DFT results

crystal; system; functional; remark; C-H separation at the saddle point for the dissociating bond [angstrom]; rigid-slab imaginary frequency at the first-order saddle point, given as a positive number [cm-1]; q_ads(TS), net Bader charge [e]; ΔZPE‡ (forward) [eV]
reaction (EtCp)* → cyclo[C(CHCH3)CHCHCHCH]* + H* on Si-terminated NiSi2(111) precovered with 15.6 Si per nm²; 1.15 nm² cell; rev-vdW-DF2; "the surface itself rearranges; the layer rearranges into a lower form than its reference"; 1.90; 479; -1.02; -0.19